First-principles data

Calculations on indium monoselenide (space group I4/mmm) with HSE06 with spin–orbit coupling yield a me* of 0.22 m_0. Experiment gives InSe (phase not stated) an electron mass of 0.143 m_e.

Calculations on NaAs2S3 (space group Cm) with r2SCAN+rVV10 yield a me* of 0.86 m_0.

With r2SCAN+rVV10, we obtain for HgI2Cl (space group P1) a me* of 1.40 m_0.

Calculations on Na2VBr4 (space group Cmmm) with r2SCAN+U+rVV10 yield a me* of 1.60 m_0.

Calculations on C9H11Br2NO5 (space group P-1) with r2SCAN+rVV10 yield a me* of 12.00 m_0.

With r2SCAN+rVV10, we obtain for Cs4NaPa3Se8 (space group R-3m) a me* of 1.10 m_0.

Calculations on CsBeAs (space group C2/m) with r2SCAN+rVV10 yield a me* of 0.78 m_0.

Calculations on CsLi2As (space group Pmmn) with r2SCAN+rVV10 yield a me* of 0.29 m_0.

Calculations on Rb5SbO5 (space group C2) with DFT-r2SCAN yield a me* of 0.44 m_0.

With DFT-r2SCAN, we obtain for lithium dysprosium tetraphosphate (space group C2/c) a me* of 0.54 m_0.

With DFT-r2SCAN, we obtain for Ca2TaN3 (space group Cmce) a me* of 0.51 m_0.

With r2SCAN+U, we obtain for FeCr2O4 (space group Cmcm) a me* of 1.70 m_0.

Calculations on MgHg2S3 (space group Cmc21) with r2SCAN+rVV10 yield a me* of 0.16 m_0.

With r2SCAN+rVV10, we obtain for AgZrCl5 (space group C2/c) a me* of 1.40 m_0.

Calculations on La2Te4SO14 (space group P-1) with DFT-r2SCAN yield a me* of 2.00 m_0.

Calculations on PaCl3 (space group Cmcm) with r2SCAN+rVV10 yield a me* of 1.90 m_0.

Calculations on Li4AgBr5 (space group P3m1) with r2SCAN+rVV10 yield a me* of 0.61 m_0.

With r2SCAN+rVV10, we obtain for C6H6S6 (space group P21/c) a me* of 1.70 m_0.

Calculations on TeOF2 (space group Pca21) with r2SCAN+rVV10 yield a me* of 0.71 m_0.

Calculations on Cs2SnS3 (space group C2/m) with r2SCAN+rVV10 yield a me* of 0.56 m_0.

With r2SCAN+rVV10, we obtain for C11H10Cl2N2 (space group Cc) a me* of 31.00 m_0.

With r2SCAN+rVV10, we obtain for Rb3Zr2P5S18 (space group Cc) a me* of 2.70 m_0.

Calculations on NiCoFeO4 (space group Imma) with r2SCAN+U yield a me* of 6.10 m_0.

With DFT-r2SCAN, we obtain for LiRh(CO3)2 (space group R-3) a me* of 4.10 m_0.

Calculations on TmMo2SbO9 (space group C2/c) with DFT-r2SCAN yield a me* of 2.70 m_0.

Calculations on CsAg(NO3)2 (space group C2/m) with DFT-r2SCAN yield a me* of 4.00 m_0.

Calculations on NiMn3Cl8 (space group C222) with r2SCAN+U yield a me* of 6.10 m_0.

Calculations on C9H14Br2O2 (space group P-1) with r2SCAN+rVV10 yield a me* of 11.00 m_0.

Calculations on Rb8H3Cl4F (space group R-3m) with r2SCAN+rVV10 yield a me* of 0.61 m_0.

With DFT-r2SCAN, we obtain for β-bismuth triborate a me* of 6.20 m_0.

Calculations on Y2Tc2O7 (space group Fd-3m) with DFT-r2SCAN yield a me* of 4.60 m_0.

Calculations on vaterite calcium carbonate (space group C2/c) with DFT-r2SCAN yield a me* of 2.30 m_0.